{"formula": "clean Ru(0001)", "case": "C atom (in C3NiO3; bonded to O and Ni, and to Ru of the surface; one of 2 alike) of the adsorbed product of the step Ni(CO)4 → Ni(CO)3* + CO*, 0.99 nm⁻² coverage", "xc": "PBEsol ΔSCF on r²SCAN+rVV10 geometries", "remark": "not checked against measurements; the product may have lower forms", "core-level C 1s binding-energy shift (relative to C bonded to O and Ni in gaseous Ni(CO)4, after adding the adsorbate-free surface's work function) [eV]": -3.13}
{"formula": "substitutional B on one Al site 1.1 Å below the Al-terminated Al3Ti(110) surface", "case": "B moves off-site on relaxation", "xc": "rev-vdW-DF2", "height of B above the clean surface's top atoms [Å]": -1.49, "displacement of B from the lattice site [Å]": 0.89, "distance from B to the nearest Al [Å]": 2.30, "distance from B to the nearest Ti [Å]": 2.49, "Bader charge of B [e]": -2.21, "largest displacement of a host atom [Å]": 0.17}